At the DFT-r2SCAN level, Li2TaVS4 in P-6m2 shows a field gradient Vzz (Li) of -0.05 ×10²¹ V/m², a field gradient's asymmetry (Li) of 0.05, a quadrupole coupling size (Li) of 0.045 MHz, a highest NQR line (Li) of 0.022 MHz, a field gradient Vzz (Ta) of -6.22 ×10²¹ V/m² and a field gradient's asymmetry (Ta) of 0.05.
At the r²SCAN+rVV10 level, C14H12CuN6O2S2 in P-1 shows a field gradient Vzz (Cu) of -11.2 ×10²¹ V/m², a field gradient's asymmetry (Cu) of 0.28, a quadrupole coupling size (Cu) of 59.6 MHz, a highest NQR line (Cu) of 30.2 MHz, a field gradient Vzz (O) of 10.3 ×10²¹ V/m² and a field gradient's asymmetry (O) of 0.96.
At the DFT-r2SCAN level, Cu5Si2Se7 in C2 shows a field gradient Vzz (Si) of 2.26 ×10²¹ V/m² and a field gradient's asymmetry (Si) of 0.12.
According to DFT-r2SCAN, Pd3Zn2Al in P-3m1 has a field gradient Vzz (Zn) of -0.24 ×10²¹ V/m², a field gradient's asymmetry (Zn) of 0.00, a quadrupole coupling size (Zn) of 0.711 MHz, a highest NQR line (Zn) of 0.213 MHz, a field gradient Vzz (Al) of 0.29 ×10²¹ V/m² and a field gradient's asymmetry (Al) of 0.00.
At the DFT-r2SCAN level, Ta5Ga in Cmmm shows a field gradient Vzz (Ga) of 0.99 ×10²¹ V/m², a field gradient's asymmetry (Ga) of 0.30, a quadrupole coupling size (Ga) of 4.10 MHz and a highest NQR line (Ga) of 2.08 MHz.
At the DFT-r2SCAN level, LiSr2Pd4As3 in P-4m2 shows a field gradient Vzz (Li) of 0.12 ×10²¹ V/m², a field gradient's asymmetry (Li) of 0.00, a quadrupole coupling size (Li) of 0.120 MHz, a highest NQR line (Li) of 0.060 MHz, a field gradient Vzz (Sr) of -1.44 ×10²¹ V/m² and a field gradient's asymmetry (Sr) of 0.04.
At the DFT-r2SCAN level, Pt6B in Fddd shows a field gradient Vzz (B) of 0.73 ×10²¹ V/m², a field gradient's asymmetry (B) of 0.67, a quadrupole coupling size (B) of 0.712 MHz and a highest NQR line (B) of 0.382 MHz.
At the r²SCAN+rVV10 level, AgSb4Te7 in P-3m1 shows a field gradient Vzz (Ag) of 0.37 ×10²¹ V/m² and a field gradient's asymmetry (Ag) of 0.00.
At the r²SCAN+rVV10 level, Fr2NbI2Br4 in I4/mmm shows a field gradient Vzz (I) of 28.7 ×10²¹ V/m², a field gradient's asymmetry (I) of 0.41, a quadrupole coupling size (I) of 477 MHz, a highest NQR line (I) of 139 MHz, a field gradient Vzz (Br) of 18.1 ×10²¹ V/m² and a field gradient's asymmetry (Br) of 0.55.
According to DFT-r2SCAN, IrPdPt in C2/m has a field gradient Vzz (Pd) of 2.78 ×10²¹ V/m², a field gradient's asymmetry (Pd) of 0.38, a quadrupole coupling size (Pd) of 44.4 MHz and a highest NQR line (Pd) of 13.0 MHz.
At the DFT-r2SCAN level, BaSn(SO4)2 in P-3 shows a field gradient Vzz (S) of -0.48 ×10²¹ V/m², a field gradient's asymmetry (S) of 0.00, a quadrupole coupling size (S) of 0.803 MHz and a highest NQR line (S) of 0.402 MHz.
According to DFT-r2SCAN, SrAl4S7 in Pmn2_1 has a field gradient Vzz (Sr) of -2.52 ×10²¹ V/m², a field gradient's asymmetry (Sr) of 0.33, a quadrupole coupling size (Sr) of 18.6 MHz and a highest NQR line (Sr) of 3.07 MHz.
According to r²SCAN+rVV10, KCrP2Se7 in C2 has a field gradient Vzz (K) of 1.45 ×10²¹ V/m², a field gradient's asymmetry (K) of 0.75, a quadrupole coupling size (K) of 2.12 MHz, a highest NQR line (K) of 1.15 MHz, a field gradient Vzz (Cr) of -0.83 ×10²¹ V/m² and a field gradient's asymmetry (Cr) of 0.27.
At the DFT-r2SCAN level, Cr2CoB2 in Cmmm shows a field gradient Vzz (Cr) of -0.32 ×10²¹ V/m², a field gradient's asymmetry (Cr) of 0.94, a quadrupole coupling size (Cr) of 1.15 MHz, a highest NQR line (Cr) of 0.655 MHz, a field gradient Vzz (Co) of -2.61 ×10²¹ V/m² and a field gradient's asymmetry (Co) of 0.03.
According to r²SCAN+U, Sr3CaFe4O12 in Amm2 has a field gradient Vzz (Ca) of -1.11 ×10²¹ V/m², a field gradient's asymmetry (Ca) of 0.25, a quadrupole coupling size (Ca) of 1.10 MHz, a highest NQR line (Ca) of 0.233 MHz, a field gradient Vzz (Fe) of 0.41 ×10²¹ V/m² and a field gradient's asymmetry (Fe) of 0.61.
According to DFT-r2SCAN, Au2Al2Bi in I4/mmm has a field gradient Vzz (Al) of 0.15 ×10²¹ V/m², a field gradient's asymmetry (Al) of 0.00, a quadrupole coupling size (Al) of 0.515 MHz, a highest NQR line (Al) of 0.155 MHz, a field gradient Vzz (Bi) of -11.3 ×10²¹ V/m² and a field gradient's asymmetry (Bi) of 0.00.